crystal; symmetry; system; functional; remark; result
tetragonal BiInSn; I4mm; -; HSE; doubtful: it includes the strain energy of another functional's geometry; ΔHf 0.12 eV/atom
orthorhombic BrCs4F3; Pmmm; -; HSE; -; electron effective mass m* 0.43 m0
tetragonal PdV; P4/mmm; -; vdW-DF-cx; -; density of electronic states g(E) within roughly 0.4 eV on either side of the Fermi level 1.019 states/eV per atom
Sn2Pb2SSe3; P3m1; at 4.5 GPa; GW (G0W0@HSE06); -; theoretical band gap 0.79 eV
hexagonal Al3Cu; P63/mmc; -; GGA-PBEsol; -; "optical reflectivity at a wavelength of 589 nm 89.01 %; real refractive index (589 nm) 1.159; absorption index k at 589 nm 6.125; real refractive index (193 nm) 0.449; absorption index k at 193 nm 2.099"
tetragonal BiSbU; P4/nmm; +3.6% biaxial strain in the (001) plane; GGA-PBEsol; -; total magnetic moment per atom 0.00 Bohr magnetons per atom
Mg4PdCu2; R-3m; -; MACE-MPA-0 (machine-learned potential); -; ΔHf -0.25 eV/atom
cubic AlMo3; Fm-3m; -; PET-OMat-S (machine-learned potential); -; V/N 15.5 Å3/atom
LaSeF; P63/mmc; +1% biaxial strain in the (0001) plane; GGA-PBEsol; -; "lowest optical phonon frequency at Γ (imaginary shown as negative) 78.87 cm-1; average high-frequency dielectric constant 6.522; n_avg (long-wavelength limit, mean over directions) 2.554"
tetragonal CoIr9Ru2; P4/mmm; +1% biaxial strain in the (100) plane, other dimensions held; GGA-PBEsol; -; "density of electronic states g(E) within roughly 0.4 eV on either side of the Fermi level 1.030 states/eV per atom; spin polarization near the Fermi level -1.26 %; ΔE vs. the undeformed cell 6.912 meV/atom; average of the two in-plane principal stresses (tension taken as positive) 8.071 GPa"
Cu2Ge3; P63/mmc; -; r²SCAN; -; lowest optical phonon frequency at Γ (imaginary shown as negative) 47.73 cm-1
tetragonal AgBCdHgSe4; I-4; +2% uniaxial strain along [100]; HSE; -; "theoretical min. direct gap 0.872 eV; ΔE vs. the undeformed cell 1.254 meV/atom; σ (uniaxial, tension positive) 0.872 GPa"